Computed values

| Compound | Space group | Case | Theory | Remark | Result |
|---|---|---|---|---|---|
| In3GaP3Sb | Amm2 | (010) surface, 12.5 Å film | r²SCAN | - | calculated lowest direct bandgap 0.448 eV |
| InGa3AlP5 | Cm | (010) surface, 3.9 Å film | HSE | - | ionisation energy 6.15 eV |
| Ag2 Ge1 Hg1 S2 Se2 | #5 | - | HISS | - | calculated largest eigenvalue gap in the neighborhood of the Fermi level 1.334 eV; calculated energy separation between the highest filled and lowest empty states 1.334 eV |
| Pd6 S1 Te5 | #155 | - | r²SCAN | - | density ρ 8.672 g/cc; average nearest-neighbor distance ⟨dNN⟩ 2.720 Å; unit-cell parameter a 7.104 Å; c lattice constant 17.20 Å; average distance from Te to its 6 nearest neighbors 2.784 Å; average distance from S to its 6 nearest neighbors 2.693 Å |
| BaScAuS3 | Cmcm | (110) surface, 7.6 Å film | PET-MAD-S 1.6 (machine-learned potential) | - | surface energy per unit area 0.48 J m-2 |
| Al1 Ga1 In2 N5 Sc1 | #8 | - | HSE | - | bulk modulus K 165 GPa |
| Pd12 Sc3 Zr1 | #123 | Ta(Sc) (site 2 of 2), 1 in 6 | r²SCAN+rVV10 | - | D(E) averaged from about 0.4 eV below to about 0.4 eV above EF 0.355 states/eV per atom |
| PtPdNi2 | R-3m | Co substituting for Ni (next to 9 Ni and 3 Pd), 6.25% Co | AM05 | - | D(E) averaged from about 0.4 eV below to about 0.4 eV above EF 1.495 states/eV per atom; spin polarisation in the vicinity of the Fermi level -45.44 %; total spin magnetic moment of the cell 14.17 μB; maximum local spin moment 1.934 μB |
| Fe3 Pt1 | - | (100)-oriented slab, about 7 Å thick, with Mn for the outermost Fe | HSE | - | D(E) averaged from about 0.2 eV below to about 0.2 eV above EF 0.290 states/eV per atom; spin polarisation in the vicinity of the Fermi level -5.24 %; maximum local spin moment 4.279 μB |
| Ca1 Zn11 | #141 | V(Zn)^0 (site 3 of 3), 24-atom cell, Ca-rich | GGA-PBEsol | - | E_form 0.67 eV |
| chalcopyrite CuInTe2 | - | Sr(In), 1 in 8 | r²SCAN | doubtful: the k-mesh, or the interpolation on it, may be too coarse | unit-cell parameter a 6.292 Å; c lattice constant 12.55 Å |
| C1 Y2 | - | (11-20)-oriented slab, about 7 Å thick, with La for the outermost Y | GGA-PBEsol | - | calculated band-gap energy 0.00 eV |
| Ge2 Si9 Sn1 | #8 | Sn(i)^0, 36-atom cell, from the pure elements | SevenNet-l3i5 (machine-learned potential) | - | E_form 3.39 eV |
| Ba2SiGeTe6 | P1 | - | GGA-PBEsol | - | energy of mixing ΔE_mix (reference states: BaSiTe3 and BaGeTe3, both in space group P-1) 1.501 meV atom⁻¹ |
| NbSn4S8Se2 | P-3m1 | Sb substituting for Sn (next to 3 S and 3 Se), 1 in 16 | r²SCAN+rVV10 | - | D(E) averaged from about 0.4 eV below to about 0.4 eV above EF 0.211 states/eV per atom |
| Al2 Ni1 Tb1 | #63 | (001) facet, 3.4 Å film | GGA-PBEsol | - | surface energy per unit area 1.82 J m-2 |
| O6 Os2 Sr1 | #162 | - | GGA-PBEsol | doubtful: the gap is so narrow that the bands may be crossed or inverted | calculated lowest direct bandgap 0.179 eV |
| La3 Rh2 | #148 | - | HSE | - | D(E) averaged from about 0.4 eV below to about 0.4 eV above EF 0.650 states/eV per atom |
| Ga7AlTe2Se6 | P3m1 | Cl substituting for Se (site 5 of 6), 1 in 18 | DSH | doubtful | total spin magnetic moment of the cell 1 μB |
| skutterudite SrPt4Ge12 | - | Si(Ge), 1 in 24 | r²SCAN | - | ΔE_sub -0.05 eV |
| scheelite-type EuMoO4 | - | (001) facet, 5.8 Å film | r²SCAN | - | ionisation energy 3.64 eV |
| Ni4Cu3Al7 | Amm2 | - | LDA | - | D(E) averaged from about 0.4 eV below to about 0.4 eV above EF 0.269 states/eV per atom |
| Au2 Ni1 Pd3 Zn2 | #69 | - | WC | - | magnetic moment per atom 0.07 μB per atom |
| Cs1 I1 O6 Ti1 | #5 | - | r²SCAN | doubtful | orientationally averaged effective hole mass (harmonic average) 2.557 m_e |
| CdBr2 | P63mc | - | HSE12s | - | electron band mass 0.30 m_e |
| Nb14 Pt1 W1 | #65 | V(Nb)^0 (site 2 of 6), 32-atom cell, from the pure elements | GGA-PBEsol | - | E_form 2.98 eV |
| Nb1 Ru3 | #139 | (100) facet, 7.7 Å film | r²SCAN | - | average nearest-neighbor distance ⟨dNN⟩ 2.610 Å; separation of the film's two opposite outermost atomic planes 5.631 Å; min. internuclear distance 2.551 Å |
| Nb4 Ru5 Zn1 | #123 | V(Zn)^0, 40-atom cell, from the pure elements | MACE-MPA-0 (machine-learned potential) | - | E_form 1.91 eV |
| Al1 Fe1 Mn1 Mo1 | #216 | Ti(Mn), 1 in 8 | GGA-PBEsol | - | D(E) averaged from about 0.4 eV below to about 0.4 eV above EF 0.651 states/eV per atom; spin polarisation in the vicinity of the Fermi level 1.68 %; total spin magnetic moment of the cell 2.217 μB; maximum local spin moment 0.649 μB |
| AgAlTe2 | I-42d | Fe substituting for Al, 1 in 8 | GGA-PBEsol | - | total spin magnetic moment of the cell 4.925 μB; maximum local spin moment 3.329 μB |
| monoclinic Y2O3 | - | Gd(Y) (site 2 of 3), 1 in 18 | GGA-PBEsol | - | total spin magnetic moment of the cell 7 μB; maximum local spin moment 6.839 μB |
| BaIrGe | P213 | (001) surface, 6.7 Å film | vdW-DF | - | D(E) averaged from about 0.2 eV below to about 0.2 eV above EF 0.434 states/eV per atom |